* tetragonal Li$_{3}$O$_{8}$Ti$_{4}$ (P-4m2), wavelength: 555, thickness: 200: PBEsol CIELAB a* 26, b* -2, chroma C* 26, total solar absorptance of a smooth, flat surface 55 %, visible light transmission (VLT) at 200 nm film thickness 10 %, spectral bandwidth of optical hyperbolicity 0.64 eV
* half-Heusler LuNiSb: r2SCAN shear modulus 69 GPa, Young's modulus 169 GPa
* tetragonal GeP$_{2}$Se$_{2}$Zn$_{3}$ (P-4m2): HSE06 calculated minimum direct band gap 1.36 eV, calculated energy gap including spin-orbit interaction 1.28 eV
* diamond cubic Si (Fd-3m): r2SCAN phononic thermal conductivity κ$_{ph}$ parallel to the crystallographic a axis at room temperature from the BTE at the r2SCAN level 159.71 W/(m·K), κ$_{L}$ along b at room temperature (r2SCAN, phonon BTE) 159.71 W/(m·K), phonon thermal conductivity along the c axis at room temperature from r2SCAN Boltzmann transport calculations 159.71 W/(m·K), MFP below which phonons contribute 50% of κ$_{lat}$ at room temperature (r²SCAN, BTE) 445.9 nm, Tr(κ$_{L}$)/3 of the isotopically pure material at room temperature (BTE, r2SCAN functional) 169.54 W/(m·K), r2SCAN BTE 4ph share of heat-carrying phonon scattering at room temperature 7.1 %; vs experimental value: thermal conductivity 1.5 W/(cm K) (diamond), thermal conductivity 149 W/(m K) (cubic, single crystal)
* ScRu2Ge (Fm-3m): r2SCAN atomic volume 15 Å³ per atom
* orthorhombic GaP (Pnnm), temperature: 300, bands: hse06, carriers: holes, doping: 19: AMSET (r2SCAN's bands fitted to HSE06's, with spin-orbit coupling) Seebeck coefficient calculated with AMSET at room temperature and a hole concentration of 10¹⁹ cm⁻³ 262 uV/K, maximum p-type power factor at room temperature from AMSET 14.5 μW/(cm K²), p-type PF_max (AMSET, best axis, 300 K) 19.2 μW/(cm K²), best-to-worst-axis S²σ ratio at room temperature from AMSET, at the hole concentration that maximises the best-axis S²σ 3.1, dimensionless figure of merit at room temperature, optimized over hole concentration, for an assumed phonon thermal conductivity 0.33
* trigonal BiSnTe (P-3m1): r2SCAN crystallographic density D$_{x}$ 7.65 g/cc, decomposition energy ΔE$_{d}$ (compound minus competing phases) 78 meV per atom, atomization energy per atom 2.70 eV/atom, total DOS at the Fermi energy 0.11 per eV per atom
* TiVRe2 (Fm-3m): PBEsol phonon contribution to the resistivity at room temperature along the best-conducting axis 6.21 μΩ-cm, ρ$_{max}$/ρ$_{min}$ over crystal directions 1.00, phonon-limited electrical resistivity at 77 K from the Ziman formula 0.66 μΩ-cm, phonon-limited temperature coefficient of resistivity α (300 K) 0.390 % per K, electron mean free time in the Drude model at room temperature 16.3 fs, PBEsol plasma energy 6.96 eV
* cubic CuIn$_{2}$S$_{4}$ (Fd-3m): r2SCAN K$_{0}$ 79 GPa
* tetragonal AlGeInN$_{4}$Zn (I-4): r2SCANh heat of formation -0.6 eV/atom
* orthorhombic Ag$_{4}$MgNiSr$_{6}$ (Amm2): r2SCAN crystallographic density D$_{x}$ 4.52 g/cc, decomposition energy ΔE$_{d}$ (compound minus competing phases) 63 meV per atom, atomization energy per atom 2.54 eV/atom, total DOS at the Fermi energy 0.63 per eV per atom
* trigonal Be$_{15}$LiPd$_{2}$ (P3m1), (0001) surface plane: r2SCAN E$_{surf}$ 2.1 J m-2